Computed values

Within r2SCAN meta-GGA, Zr2Pd4HgAu (space group Cmmm) is found to have an average distance between Hg and its 12 nearest neighbours of 2.893 Å.